* tetragonal Sc₂Sr₃Li₂O₅Te₂ (space group I4/mmm): r2SCAN volume per atom 18 Å3/atom
* Mn4AlSi3N8 (space group P1), neutral N vacancy: r2SCAN net moment change per monovacancy (ΔM_vac) 0.11 μB
* (10-13)-oriented trigonal Os₂WNb₅ surface (space group P3₁21): r2SCAN surface energy σ 3.1 J/m2
* cubic ZnLi₂F₄ (space group Fd-3m): r2SCAN frequency of the most intense Raman mode above 50 cm⁻¹ 527 cm-1, Raman scattering efficiency of the strongest peak above 50 cm⁻¹ 18.1 10⁻⁹ per cm and steradian, combined scattering efficiency of all Raman peaks above 50 cm⁻¹ (longitudinal optical phonons omitted) 26.3 10⁻⁹ per cm and steradian, area of the dominant Raman line normalised to that of the whole spectrum 69 %, frequency of the highest optical mode at q = 0 neglecting LO–TO splitting 536 cm-1
* tetragonal YRbCs₂H₅F (space group I4mm): HSE06 calculated band gap 3.8 eV
* alpha-PbO2-type GeO2 (space group Pbcn): r²SCAN+rVV10 splitting between the lowest and next conduction bands at the conduction band minimum 3.91 eV, smallest energy separation to the next band among states near the valence band maximum 0.03 eV, effective hole mass mh* along the direction of smallest mass 0.89 m0, highest hole effective mass in any crystal direction 13.05 m0, energy separation between the VBM and the opposite-spin valence band edge 0.00 eV, energy separation between the highest and second-highest valence bands at the VBM k-point 0.15 eV
* HfO2 (space group Pbca): r2SCAN formation energy -3.8 eV per atom [expt.: HfO2 (phase not stated): formation enthalpy = -271.5 kcal/mol (298 K)]
* LaMnSi (space group P4/nmm), (001) surface, slab: large: r2SCAN ΔE_H* (r2SCAN) -0.48 eV, ΔE_N* (r2SCAN) -1.62 eV, r2SCAN adsorption energy of H relative to that of N 1.14 eV